DFT results

Q: What does DFT (r2SCAN) give for PrPt3 (space group Pm-3m) (remark: 4f moments left out)?
A: The net magnetization is 0.0 μ_B/atom.

Q: What does vdW-DF3-opt2 give for CsBiCl6 (space group R-3)?
A: The net magnetization is 0.0 μ_B/atom.

Q: What does DFT (r2SCAN) give for C2CoTh (space group Amm2)?
A: The net magnetization is 0.0 μ_B/atom.

Task: estimate the r²SCAN+U result for calcium ferrate(IV) (CaFeO3) (space group Imma).
Answer: net magnetization 0.8 μ_B/atom

Task: estimate the DFT (r2SCAN) result for AuNd2Rh2Si3 (space group Amm2) (remark: 4f moments left out).
Answer: net magnetization 0.0 μ_B/atom

Task: estimate the DFT (r2SCAN) result for CaLi (space group Pm-3m).
Answer: net magnetization 0.0 μ_B/atom

Task: estimate the DFT (r2SCAN) result for sodium tetrathiovanadate (Na3VS4) (space group P-421c).
Answer: net magnetization 0.0 μ_B/atom

Q: What does DFT (r2SCAN) give for americium monoxide (AmO) (space group P63mc)?
A: The net magnetization is 3.5 μ_B/atom.

Task: estimate the DFT (r2SCAN) result for Ca2S4Ti (space group Cmm2).
Answer: net magnetization 0.0 μ_B/atom

Task: estimate the DFT (r2SCAN) result for AsPSi7Zn (space group R3m).
Answer: net magnetization 0.0 μ_B/atom

Q: What does DFT (r2SCAN) give for TlBaPbF5 (space group Ama2)?
A: The net magnetization is 0.0 μ_B/atom.

Q: What does DFT (r2SCAN) give for Gd3PbPt2Y2 (space group C2/m) (remark: the magnetic order is undecided)?
A: The net magnetization is 0.0 μ_B/atom.

Q: What does DFT (r2SCAN) give for AsCoFeGe (space group P21/c)?
A: The net magnetization is 0.0 μ_B/atom.

Q: What does r²SCAN+rVV10 give for CuInSiTe4 (space group I-4)?
A: The net magnetization is 0.0 μ_B/atom.

Task: estimate the DFT (r2SCAN) result for C2Ru2Sr (space group Fddd).
Answer: net magnetization 0.0 μ_B/atom

Task: estimate the r²SCAN+rVV10 result for S3SnZn (space group Cmc21).
Answer: net magnetization 0.0 μ_B/atom

Task: estimate the r²SCAN+rVV10 result for chalcopyrite zinc silicon arsenide (space group I-42d).
Answer: net magnetization 0.0 μ_B/atom

Q: What does r²SCAN+rVV10 give for NbSbSn (space group Fmmm)?
A: The net magnetization is 0.0 μ_B/atom.

Task: estimate the r²SCAN+rVV10 result for AsKRh2Zn (space group I4/mmm).
Answer: net magnetization 0.0 μ_B/atom

Task: estimate the r²SCAN+rVV10 result for Cd2GeO4 (space group Pna21).
Answer: net magnetization 0.0 μ_B/atom

Task: estimate the DFT (r2SCAN) result for sodium pentafluoroantimonate(III) (Na2SbF5) (space group P1).
Answer: net magnetization 0.0 μ_B/atom

Q: What does DFT (r2SCAN) give for CuPN2 (space group R-3m)?
A: The net magnetization is 0.0 μ_B/atom.

Q: What does r²SCAN+rVV10 give for Lu4In2Se7 (space group Amm2)?
A: The net magnetization is 0.0 μ_B/atom.

Q: What does DFT (PBE) give for CeHfRe4 (space group P-3m1)?
A: The net magnetization is 0.0 μ_B/atom.

Task: estimate the DFT (r2SCAN) result for Fe5Ga2Ge3Mn4 (space group Cmmm).
Answer: net magnetization 0.0 μ_B/atom

Task: estimate the DFT (r2SCAN) result for Cd4F6O (space group P-43m).
Answer: net magnetization 0.0 μ_B/atom

Q: What does DFT (PBE) give for B4BaIr4 (space group P42/n)?
A: The net magnetization is 0.0 μ_B/atom.

Q: What does DFT (r2SCAN) give for NaZnGaF6 (space group Pc)?
A: The net magnetization is 0.0 μ_B/atom.

Task: estimate the DFT (r2SCAN) result for RbBiCo2O6 (space group R-3).
Answer: net magnetization 0.0 μ_B/atom

Task: estimate the DFT (r2SCAN) result for GaLaZn (space group P-6m2).
Answer: net magnetization 0.0 μ_B/atom

Q: What does DFT (r2SCAN) give for CeNiSi (space group P63/mmc)?
A: The net magnetization is 0.0 μ_B/atom.

Q: What does DFT (r2SCAN) give for In2LaPd (space group Cmcm)?
A: The net magnetization is 0.0 μ_B/atom.